First-principles data

RPA, on RPBE's structures predicts that the (111) surface of NiGaGe (F-43m) has an adsorption energy of CO in the RPA of -0.91 eV. RPA, on RPBE's structures predicts that a (10-11) slab of Rh4Sb3Te5 (R3, no. 146) has an adsorption energy of CO in the RPA of -1.08 eV.